Benchmark for rock-salt DyP

Density: calculated: r2SCAN+rVV10 7.14 g/cm³; DFT (r2SCAN) 7.07 g/cm³; DFT (PBEsol) 7.35 g/cm³ | lab: 7.107 g/cm³ (X-ray)